formula; space group; system; expt.; theory; remark; result
CsBaSn4; F-43m; -; -; r2SCAN meta-GGA; -; "solar absorptance of a flat surface 25 %; localized surface plasmon resonance quality factor −ε1/ε2 at 555 nm 0.99; reflectance at 555 nm 63 %; luminous transmittance in daylight (10 nm film) 46 %; polarization-dependent reflectance difference (555 nm) 0 points; intermediate-to-maximum principal plasma frequency ratio 1"
CaAuIn2; Cmcm; -; -; r2SCAN+rVV10, from the optical spectrum; -; intraband plasma frequency 4.60 eV
SrNiSi3; I4mm; -; -; r2SCAN meta-GGA; -; bulk modulus K 97 GPa
CuBeAlTe3; I-42d; -; -; r2SCAN meta-GGA; -; calculated E_gap 1.83 eV
LuSI; Pmmn; -; -; r2SCAN+D4; without LO-TO splitting; highest Γ-point phonon frequency 328 cm^-1
Tl2PtCl6; Fm-3m; -; -; HSE06 hybrid DFT; -; calculated E_gap 2.57 eV
TaPb4Se2; P3m1; -; -; r2SCAN+rVV10, from the Fermi surface; -; average unscreened plasma frequency 5.40 eV
SrZn2O3; Cmc21; -; -; DFT (PBEsol); -; formation enthalpy -1.91 eV per atom
LiAlH4; I-4; -; -; r2SCAN meta-GGA; -; "largest e33 over all crystal orientations 0.13 C/m²; maximum effective transverse piezoelectric coefficient e31,f 0.20 C/m²; maximum piezoelectric energy-harvesting FOM (e31,f)²/(ε_0ε_r) 1.2 GPa; hydrostatic piezoelectric strain constant 0.0 pC/N"
Be2B2C; R-3m; -; -; r2SCAN meta-GGA; -; formation enthalpy 0.27 eV per atom
Ba2CaTeO6; Fm-3m; -; density = 6.04 g/cm³ (perovskite-type, X-ray density); r2SCAN meta-GGA; -; "crystallographic density Dx 6.01 g/cm^3; signed distance to the hull of all other phases (positive above) -93 meV atom⁻¹; cohesive energy Ec 5.18 eV per atom"
LuZn3AuSe5; P3m1; -; -; HSE06 hybrid DFT; -; calculated E_gap 1.96 eV
Y2MgCdPb2; Immm; -; -; r2SCAN meta-GGA; -; total magnetic moment per atom 0.00 Bohr magnetons per atom
IrAsTe; Pmn21; temperature: 300; -; Boltzmann equation in PET-MAD, on a structure that the potential relaxed and DFT didn't; -; "average κL at 300 K (MLIP, BTE) 24.31 W/(m K); lattice thermal conductivity along the most conductive direction at 300 K from the Boltzmann transport equation with a machine-learned potential 29.51 W/(m K); MLIP-BTE phonon thermal conductivity at 300 K, minimised over all directions 21.11 W/(m K); lattice thermal conductivity anisotropy ratio κ_max/κ_min at 300 K (BTE, machine-learned potential) 1.40; isotropic average of κl at 300 K in the absence of isotopic disorder (MLFF-based Boltzmann transport calculation) 24.98 W/(m K); mode-averaged relative phonon linewidth ⟨Γ/ω⟩ (MLFF + BTE, 300 K) 0.3 %"
RbGaBr3; P21/c; -; -; HSE06 hybrid DFT; -; calculated minimum direct band gap 4.45 eV
Ba7Sr; Im-3m; -; -; PBEsol, quasi-harmonic to first order; -; "direction-averaged linear CTE at 300 K from PBEsol 19.3 ×10⁻⁶ K⁻¹; average Grüneisen parameter at 300 K (PBEsol) 0.74; PBEsol thermal pressure coefficient at 300 K 0.55 MPa/K"